{"compound": "Ba₂Mg₃MnSb₄", "space_group": "P3m1", "method": "r2SCAN+rVV10", "vertical energy spacing from the valence band edge to the next band below [eV]": 0.14, "minimum CB to CB+1 separation ΔE_min around the CBM [eV]": 0.03, "minimum VB1–VB2 splitting over states near the VBM [eV]": 0.07, "splitting between the spin-up and spin-down conduction band minima [eV]": 0.00, "depth of the highest opposite-spin valence state below the valence band maximum [eV]": 0.00}
{"compound": "ThBi₂Te", "space_group": "Cmcm", "method": "r2SCAN, from the optical spectrum", "Drude plasma frequency [eV]": 3.05}
{"compound": "HfTiCl4", "space_group": "Cm", "method": "HSE06", "calculated direct band gap [eV]": 1.37}
{"compound": "LuRh₂B₂", "space_group": "I4/mmm", "system": "wavelength: 633, thickness: 10", "method": "PBEsol, from the optical spectrum", "Drude plasma frequency [eV]": 5.73}